Computed values

| Crystal | Space group | Functional | Result |
|---|---|---|---|
| SbSCl | Pm, No. 6 | r²SCAN+D4 | formation energy -0.6 eV atom⁻¹ |
| TaHg3ClF5 | Cm, No. 8 | r²SCAN+rVV10 | minimum ħω_p over polarizations 0.09 eV; solar absorptance of a flat surface 55 %; plasmonic figure of merit −ε′/ε″ at 633 nm 0.00; optical reflectance for 633 nm light 48 % |
| Au4K | I4/mmm, No. 139 | r²SCAN | net magnetic moment μ 0.0 Bohr magnetons per atom |
| NbSe2I2 | C2/m | r²SCAN | ε_∞ 6.82 |